GaN (P63mc) with Te on 1.39% of the N sites (6.1×10²⁰ cm⁻³), periodic array of neutral dopants, at the undoped r2SCAN lattice, no spin-orbit coupling by TASK on r2SCAN geometries (remark: not checked against measurements) => band velocity at EF normalised to the undoped value after correction for band folding by the dopant array 0.99, spectral weight retained by the unfolded band at EF 93 %, Te contribution to the band at the Fermi level 0.4 %, projection of the pristine host band onto the atom the dopant replaces, at the Fermi surface 0.9 %
SnO₂ (tetragonal, P42/mnm) with 2.08% S occupancy of the O site (1.1×10²¹ cm⁻³), periodic array of neutral dopants, at the undoped r2SCAN lattice, site symmetry m, no spin-orbit coupling by LAK on r2SCAN geometries (remark: not checked against measurements; another form is close in energy, and other methods may prefer it) => conduction band velocity renormalization v/v_undoped at the nominal Fermi level for one electron per dopant (corrected for Brillouin-zone folding) 1, spectral weight of the unfolded conduction band at the level corresponding to one electron per dopant 96 %, projection of the conduction band onto S atoms at the Fermi energy for one electron per dopant atom 1.5 %, conduction-band character from the original atom on the dopant site before substitution, at the one-electron-per-dopant Fermi level 0.9 %
ZnO (P63mc) with Ga on 2.78% of the Zn sites (1.2×10²¹ cm⁻³), periodic array of neutral dopants, at the undoped r2SCAN lattice, no spin-orbit coupling by TASK on r2SCAN geometries (remark: not checked against measurements) => band velocity at EF normalised to the undoped value after correction for band folding by the dopant array 1, spectral weight retained by the unfolded band at EF 98 %, Ga contribution to the band at the Fermi level 2.6 %, projection of the pristine host band onto the atom the dopant replaces, at the Fermi surface 1.2 %
3C-SiC (F-43m) containing 3.0×10²¹ cm⁻³ of substitutional Al_Si (6.25% of the Si sublattice), neutral dopants on a regular lattice, r2SCAN cell of the dopant-free crystal, SOC off by r2SCAN meta-GGA (remark: not checked against measurements) => band velocity at EF normalised to the undoped value after correction for band folding by the dopant array 0.94, spectral weight retained by the unfolded band at EF 79 %, Al contribution to the band at the Fermi level 4.2 %, projection of the pristine host band onto the atom the dopant replaces, at the Fermi surface 1.7 %